Simulation summary

gaseous CoO(CO)3 by ωB97X-D3(BJ) => μ 3.95 D